Calculated properties

With rev-vdW-DF2, we obtain for the band of the bend of CH bonded to two C and O (2 modes per cell) at the reacting site after the step O-HfCl3* + iPrOH → O-HfCl2(OiPr)* + HCl (earlier: HfCl4 binds at O-H and loses Cl as HCl) on (101)-oriented alpha-cristobalite SiO2 with 4.9 Q3 Si-OH surface sites per nm² (slab model with a cell area of 1.6 nm²) (remark: not checked against measurements; the product may have lower forms) an infrared intensity (per cell, field normal to the surface) of 0.9 km/mol.